Computed values

bond scission in SiClI* yielding SiCl* + I* on Si-terminated TiSi(210) (axes chosen so that b < c < a) by rev-vdW-DF2 (remark: this method missed its lab check) -> activation energy from the adsorbed reactant 0.12 eV
the reaction Mo(CH3NCH2)* → Mo* + CH3NCH2* on Mo(110) by optB88-vdW//rev-vdW-DF2 (remark: the same calculation in rev-vdW-DF2 missed its lab check) -> activation energy from the adsorbed reactant 0.45 eV